DFT results

## Cu2MgCr4S8 in R-3m
r2SCAN meta-GGA results
remark: the magnetic order is undecided
largest atomic moment: 2.87 μB
magnetisation: 0.55 T
lead of parallel spins over the best other order: 2 meV per magnetic atom

## Mn3Ni2Zn in #123
r2SCAN meta-GGA results
largest atomic moment: 3.78 μB
magnetisation: 1.99 T
size of the spin polarisation at Fermi level: 15 %
lead of parallel spins over the best other order: 83 meV per magnetic atom